| Formula | Space group | Case | Method | Result |
|---|---|---|---|---|
| famatinite Cu3SbS4 | I-42m | +2.4% biaxial strain in the (100) plane | r2SCAN+SOC | density of states within about 0.2 eV of the Fermi energy 0.167 states/eV per atom; E_strain 5.572 meV atom⁻¹; ⟨σ∥⟩ (tension positive) 1.938 GPa |
| tetragonal Ta2Ag | P4/nmm | - | DFT-PBEsol | density of states within about 0.2 eV of the Fermi energy 0.638 states/eV per atom; isotropic shear modulus μ (Hill approximation) 65.62 GPa; Hill-averaged Young's modulus 176.3 GPa; elastic stiffness constant C11 252.1 GPa; elastic stiffness constant C12 162.9 GPa; elastic stiffness constant C13 151.1 GPa |